DFT results

Q: What does G0W0@r2SCAN give for MgAs2O4 (P42/mbc) (start: r²SCAN, carriers: holes)?
A: The G₀W₀ quasiparticle hole mass in the direction of smallest mass is 1.17 m_e, the G0W0 hole effective mass along the heaviest direction is 2.62 m_e, the assured G0W0 hole DOS effective mass is 3.49 m_e, the Nv*K* (holes, G_0W_0) is 3.9 and the assured hole complexity factor (G0W0) is 2.9.

Task: estimate the G0W0@HSE06 result for S8 Sb1 Sc3 Zn2 (R-3m) (start: HSE06, carriers: holes).
Answer: G₀W₀ quasiparticle hole mass in the direction of smallest mass 0.37 m_e, G0W0 hole effective mass along the heaviest direction 1.26 m_e, assured G0W0 hole DOS effective mass 3.56 m_e, Nv*K* (holes, G_0W_0) 11.5 and assured hole complexity factor (G0W0) 11.5

Task: estimate the G0W0@r2SCAN result for Ga2 Ge1 Te1 (I-42d) (start: r²SCAN, carriers: holes).
Answer: G₀W₀ quasiparticle hole mass in the direction of smallest mass 0.29 m_e, G0W0 hole effective mass along the heaviest direction 0.39 m_e, assured G0W0 hole DOS effective mass 0.29 m_e, Nv*K* (holes, G_0W_0) 0.9 and assured hole complexity factor (G0W0) 0.9

Q: What does G0W0@r2SCAN give for Bi1 N1 Sr3 (Pm-3m) (start: r²SCAN, carriers: holes)?
A: The G₀W₀ quasiparticle hole mass in the direction of smallest mass is 0.20 m_e, the G0W0 hole effective mass along the heaviest direction is 0.20 m_e, the m*_DOS (holes, G0W0) is 0.30 m_e, the assured G0W0 hole DOS effective mass is 0.30 m_e, the Nv*K* (holes, G_0W_0) is 1.8 and the assured hole complexity factor (G0W0) is 1.8.

Task: estimate the G0W0@r2SCAN result for As2 Ba1 Ca1 In4 P2 (P-3m1) (start: r²SCAN, carriers: holes).
Answer: G₀W₀ quasiparticle hole mass in the direction of smallest mass 0.07 m_e, G0W0 hole effective mass along the heaviest direction 0.54 m_e, assured G0W0 hole DOS effective mass 0.26 m_e, Nv*K* (holes, G_0W_0) 1.9 and assured hole complexity factor (G0W0) 1.9

Q: What does G0W0@r2SCAN give for S11 Sn3 W4 (P3) (start: r²SCAN, carriers: holes)?
A: The G₀W₀ quasiparticle hole mass in the direction of smallest mass is 0.50 m_e, the G0W0 hole effective mass along the heaviest direction is 1.29 m_e, the assured G0W0 hole DOS effective mass is 0.97 m_e, the Nv*K* (holes, G_0W_0) is 1.2 and the assured hole complexity factor (G0W0) is 1.2.

Q: What does G0W0@r2SCAN give for Nb1 Rb1 S2 (P-6m2) (start: r²SCAN, carriers: holes)?
A: The G₀W₀ quasiparticle hole mass in the direction of smallest mass is 0.49 m_e, the G0W0 hole effective mass along the heaviest direction is 0.76 m_e, the assured G0W0 hole DOS effective mass is 0.64 m_e, the Nv*K* (holes, G_0W_0) is 1.0 and the assured hole complexity factor (G0W0) is 1.0.

Q: What does G0W0@r2SCAN give for C40 Si39 Ti1 (Pm) (start: r²SCAN, carriers: holes)?
A: The G₀W₀ quasiparticle hole mass in the direction of smallest mass is 0.93 m_e, the G0W0 hole effective mass along the heaviest direction is 16.65 m_e, the assured G0W0 hole DOS effective mass is 1.82 m_e, the Nv*K* (holes, G_0W_0) is 1.1 and the assured hole complexity factor (G0W0) is 1.1.